1. NaCl-type HfC: DFT-PBEsol energy of formation -1.02 eV per atom [experiment: formation enthalpy = -230.3 kJ/mol (B1, 298 K)]
2. BeZn$_3$S$_3$Se (#160): PET-MAD-S 1.6 (machine-learned potential) energy of formation -0.99 eV per atom
3. La$_3$YTa$_2$Nb$_2$O$_{16}$ (#5): MACE-MPA-0 (machine-learned potential) energy of formation -3.35 eV per atom
4. In$_2$GaSb$_3$ (#156): AM05 (remark: doubtful: it includes the strain energy of another functional's geometry) energy of formation -0.11 eV per atom